Computed values

hybrid DFT (HSE06) run on orthorhombic Ru3PtAl4 [Pmmm] (remark: without LO-TO splitting) finished: highest Γ-point phonon frequency = 359 cm⁻¹
hybrid DFT (HSE06) run on tetragonal BaRuO4 [I41/a], lattice fixed to that of CaRuO4 finished: maximum atom-resolved spin moment = 1.122 Bohr magnetons
r2SCAN+D3(BJ) run on triclinic C2H7N3S2 [P-1], 1 GPa finished: mean atomic volume = 9.2 Å^3/atom
EV93 run on rhombohedral La6IrO12 [R-3] finished: total magnetic moment per atom = 0.16 μ_B/atom